First-principles data

We ran DFT-r2SCAN on IrCoGe [P4/nmm] (remark: doubtful: the cells may be in different spin or electronic states, so their differences needn't come from the stated change) and found that its spectral reflectance at 589 nm is 52.76 %, its refractive index at 589 nm is 3.610, its extinction coefficient k at 589 nm is 3.052, its refractive index at 193 nm is 1.945 and its extinction coefficient k at 193 nm is 2.215.
We ran DFT (LDA) on a free-standing 2D crystal of Mn$_2$Ga$_2$Se$_5$ (two layers, parallel, Se over Ga) (remark: doubtful) and found that its degree of spin polarisation around E$_F$ is -4.95 %.
We ran vdW-DF2 on Ta5V5Cu2 [Pmmm] (1 + 1 superlattice) (remark: doubtful: it includes the strain energy of another functional's geometry) and found that its formation energy per atom is 0.18 eV atom⁻¹.
When a sheet of HfBiTe is calculated with r2SCAN+D3(BJ), the lattice parameter a is 3.755 Å, the ⟨d$_{NN}$⟩ is 2.907 Å and the thickness d from the bottommost to the topmost atom is 3.994 Å.
When Cs2S4SeTe [P1] is calculated with DFT-PBEsol, the formation energy per atom is -0.57 eV atom⁻¹.
We ran r2SCAN+D3(BJ) on monoclinic HfZrSn$_2$S$_8$ [#10] (1 + 1 superlattice) and found that its density ρ is 4.608 g cm⁻³, its ⟨d$_{NN}$⟩ is 2.548 Å, its lattice parameter a is 6.384 Å, its unit-cell edge length b is 3.642 Å, its c lattice constant is 11.84 Å and its lattice angle β of the conventional cell is 91.15 deg.
When orthorhombic HfMn$_2$Co$_2$Zn [#44] (1 + 1 superlattice) is calculated with DFT-PBEsol (remark: not the ground state), the density ρ is 10.47 g cm⁻³, the ⟨d$_{NN}$⟩ is 2.428 Å, the lattice parameter a is 4.519 Å, the unit-cell edge length b is 4.873 Å, the c lattice constant is 6.791 Å and the Mn–neighbour distance averaged over the 6 closest atoms is 2.337 Å.
We ran DFT-HSE06 on alpha-cristobalite SiO2 [P41212] and found that its directional harmonic mean hole mass ⟨1/m$_h$*⟩⁻¹ is 1.654 m_e.
We ran DFT-r2SCAN on orthorhombic Ti$_6$GeSb [#38] (1 + 1 superlattice) and found that its Ge–neighbour distance averaged over the 12 closest atoms is 2.873 Å.
We ran SG4 on Cu3Si [Pmmn] (remark: doubtful: it includes the strain energy of another functional's geometry) and found that its formation energy per atom is -0.15 eV atom⁻¹. Experiment gives Cu3Si (phase not stated) a formation enthalpy of -13.6 kJ/mol.
We ran EAM (force field) on tetragonal W$_2$Pt$_2$AlCu [#99] (1 + 1 superlattice) and found that its atomic volume is 15.3 Å³ per atom.
When tetragonal MgIr$_2$CoC [#123] is calculated with DFT-HSE06 (remark: doubtful: it includes the strain energy of another functional's geometry), the formation energy per atom is -0.18 eV atom⁻¹.